Crystal; Symmetry; Functional; Heat of formation [eV atom⁻¹]
monoclinic CaLuC₄; C2/m; r2SCAN meta-GGA; -0.23
half-Heusler LuNiSb; F-43m; r2SCAN meta-GGA; -0.96
monoclinic zinc indium sulfide; P2₁/m; r²SCAN+rVV10; -0.83
orthorhombic Pd₂AgH₃; Immm; r2SCAN meta-GGA; -0.01
Hf2InN; P63/mmc; r2SCAN meta-GGA; -1.14
rhombohedral SrLuS₂; R3̄m; r2SCAN meta-GGA; -2.24
Zr2SnC MAX phase; P63/mmc; r²SCAN+rVV10; -0.92
monoclinic VNi₄P₁₆; C2/c; r2SCAN meta-GGA; -0.35
tetragonal BaMgSn₃; I4mm; r2SCAN meta-GGA; -0.43
rhombohedral AcGaO₃; R3m; r²SCAN+rVV10; -2.72
Na2Pd3O4; Immm; r2SCAN meta-GGA; -0.99
rhombohedral LiPt₂Pb₃; R3m; r2SCAN meta-GGA; -0.35